crystal  symmetry  case  method  result
rhombohedral Mo₃N₂ (10-11)  R-3m  d_slab = 7.3 Å  HSE12s  workfunction 4.57 eV
AgCu4  C2/m  (001) surface, 8.2 Å film  r²SCAN+D3(BJ)-ATM  surface energy 2.00 J/m^2
Ru10SiGe  C2/m  -  PET-MAD-S 1.6 (machine-learned potential)  E_form 0.05 eV/atom
1T-vanadium(IV) selenide  P-3m1  Mo-for-vanadium substitution (Mo_V), 1 in every 9 substituted  rVV10  unit-cell edge length a 3.392 Å; unit-cell parameter c 6.129 Å; average distance from the dopant site to its 6 nearest neighbors 2.607 Å; atomic volume change ΔΩ/Ω_0 -1.745 %